DFT results

B₂NP (space group P3m1, No. 156), (11-20) surface, film 5.8 angstroms in thickness by PBE → electron affinity 4.41 eV